rev-vdW-DF2 run on solid Al2(C11H21N3Si2)2(Me)2 (C11H21N3Si2 has SMILES C[Si](C)(C)N=c1cccc([N-][Si](C)(C)C)[n-]1), molecular crystal, space group P21/c, 4 formula units per primitive cell finished: mean distance between bonded aluminum and nitrogen atoms = 1.915 Å, mean distance between bonded aluminum and carbon atoms = 1.962 Å, shortest intermolecular C···H distance = 2.78 Å, shortest intermolecular hydrogen–hydrogen contact distance = 2.21 Å, shortest intermolecular carbon–carbon contact distance = 3.36 Å, shortest intermolecular Al···C distance = 4.23 Å